DFT results

## amorphous SiO2 with 4.1 OH/nm², reaction O-H* + SiMe3(NMe2) → O-SiMe3* + HNMe2 (SiMe3(NMe2) = (dimethylamino)trimethylsilane), surface cell area 1.45 nm², p = 10 Pa
transition-state theory on r2SCAN+rVV10 results
remark: not checked against measurements; one patch of a glass that a learned potential made; the slab has a lower form
Arrhenius activation energy of desorption of the gaseous product (250 °C): 0.41 eV
log10 of the prefactor of desorption of the gaseous product in s⁻¹ (250 °C): 15.8
log10 of the rate constant of desorption of the gaseous product in s⁻¹ (250 °C): 11.8